Computed values

According to ωB97M-V/SMD//B3LYP-D4, the first transition state in the aqueous cleavage of the Nb-O bond of NbO(OH)2-ONbO(OH)2 (a cluster model of Nb2O5) by HCl (3 further explicit waters, etchant at 1 mol/L, its parts already together, a path on which the metal first binds the new group; at this point: Nb-Cl forms) has a Wiberg index of the scissile Nb–O bond to the leaving group of 0.84, an IAO-derived charge of the niobium center of 1.85 e, a charge of the departing O atom in the intrinsic atomic orbital basis of -0.80 e and a forming-bond Nb–Cl Wiberg index of 0.13.